amorphous InGaZnO4 of low density (4.75 g/cm³), O atom (bonded to 1 In, 1 Ga and 1 Zn; 2.91 Å from the defect) at an O vacancy holding two H (charge +2; as one H on metal and a hydroxyl; the missing O was bonded to 2 In, 1 Ga and 1 Zn; nearest metals Ga at 1.9 Å, In at 2.2 Å, In at 2.6 Å, Zn at 2.6 Å and Zn at 3.5 Å) / LAK on r2SCAN geometries (remark: such values missed their lab check; a learned potential made the glass) / ¹⁷O quadrupolar coupling constant C_Q: 6.01 MHz
C (Fd$\bar{3}$m), interstitial Cl diffusion, path: the lowest for long-range travel, charge +1 / DFT-PBEsol / E$_{mig}$: 0.73 eV